bare Ru(0001) surface, reaction CoCp2 → C10H9Co* + H* (by C-H scission; CoCp2 = bis(cyclopentadienyl)cobalt) at a full inhibitor layer of acetic acid (bound by AcOH → C2H3O2* + ½ H2; 7.6 per nm²), 1.57 nm² cell, gas at 10 Pa by transition-state theory on rev-vdW-DF2//r2SCAN+rVV10 (remark: not checked against measurements; from a constrained structure, not a true saddle; the inhibitors move aside, over an unknown barrier; with estimated vibrations) -> base-10 logarithm of the unimolecular rate constant from the adsorbed state in s⁻¹ at 250 °C -40.8
amorphous HfO2 surface bearing 6.7 OH groups per nm², reaction O-H* + Hf(NMe2)4 → O-Hf(NMe2)3* + HNMe2 (Hf(NMe2)4 = tetrakis(dimethylamido)hafnium) at a full inhibitor layer of benzoic acid (bound by PhCOOH + OH* → C7H5O2* + H2O; 5.0 per nm²), 1.19 nm² cell, gas at 10 Pa by transition-state theory on HSE06-D3(BJ)//r2SCAN+rVV10 (remark: not checked against measurements; from a constrained structure, not a true saddle; one patch of a glass that a learned potential made; with estimated vibrations) -> base-10 logarithm of the unimolecular rate constant from the adsorbed state in s⁻¹ at 250 °C -79.3
methyl-terminated amorphous SiO2 with residual OH (2.8 Si-CH3 and 1.4 OH per nm²), a model of SiOCH, reaction O-H* + Ru(EtCp)(dmpd) → O-Ru(dmpd)* + EtCpH (Ru(EtCp)(dmpd) = (2,4-dimethylpentadienyl)(ethylcyclopentadienyl)ruthenium), 1.45 nm² cell, gas at 10 Pa by transition-state theory on ωB97M-V//r2SCAN+rVV10 (remark: r2SCAN+rVV10 missed its lab check on sticking probabilities; one patch of a glass that a learned potential made; the slab may have a lower form) -> base-10 logarithm of the unimolecular rate constant from the adsorbed state in s⁻¹ at 250 °C -7.8
O-terminated TiN(111) with 1 ML O on the sites of the next N layer and H on 1/3 of the O atoms, reaction Ru(acac)2(CO)2 → Ru(acac)2(CO)* + CO (Ru(acac)2(CO)2 = bis(acetylacetonato)dicarbonylruthenium), 1.62 nm² cell, gas at 10 Pa by transition-state theory on rev-vdW-DF2//r2SCAN+rVV10 (remark: this method missed its lab check on sticking probabilities; the saddle may be that of another motion; with estimated vibrations) -> base-10 logarithm of the unimolecular rate constant from the adsorbed state in s⁻¹ at 250 °C -7.0
bare W(110) surface, reaction WOCl4 → WOCl3* + Cl* at a full inhibitor layer of butanethiol (bound by BuSH → C4H9S* + ½ H2; 6.1 per nm²), less one molecule per cell,, 1.48 nm² cell, gas at 10 Pa by transition-state theory on rev-vdW-DF2//r2SCAN+rVV10 (remark: not checked against measurements; a lower path may exist; from a constrained structure, not a true saddle; its electronic state is in doubt; the adsorbed precursor is ionized, so this holds only at about one per cell; the inhibitors move aside, over an unknown barrier; the rate leaves out the wait in a deeper state, so may be far too fast; the reference layer relaxed to a lower form; the top may be a constrained point on the way into the layer; with estimated vibrations) -> base-10 logarithm of the unimolecular rate constant from the adsorbed state in s⁻¹ at 400 °C 10.5
bare Cu(111), reaction [C8H17O3P]H* + Hf(NMe2)4 → [C8H17O3P]Hf(NMe2)3* + HNMe2 (Hf(NMe2)4 = tetrakis(dimethylamido)hafnium) at a full inhibitor layer of octylphosphonic acid (bound by OctPO3H2 → PC8H18O3* + ½ H2; 5.4 per nm²), 1.48 nm² cell, gas at 10 Pa by transition-state theory on optB88-vdW//r2SCAN+rVV10 (remark: not checked against measurements; from a constrained structure, not a true saddle; with estimated vibrations) -> base-10 logarithm of the unimolecular rate constant from the adsorbed state in s⁻¹ at 250 °C -83.8